With RPBE//r2SCAN+rVV10, we obtain for the ligand transfer F* + AlCl(CH3)2 → Cl* + AlF(CH3)2, which hands Cl to a top Mg atom (originally bonded to 5 F) on MgF2(110) slab (lateral cell area of 1.58 nm²) (remark: not checked against measurements; the ligand ends on another atom) a ΔE_rxn (separated reactants → separated products) of 0.32 eV.

With RPBE//r2SCAN+rVV10, we obtain for the reaction N2H4(g) → NH2* + NH2* (dissociative adsorption; NH2 goes to the Al atom and NH2 to the N atom) at two bonded surface atoms (bare Al and bare N) on clean (10-10) surface of AlN (1.23 nm² slab cell) (remark: not checked against measurements; one fragment hasn't reached its own site; other bonds change too) a reaction energy ΔE, separated reactants → product of -1.76 eV.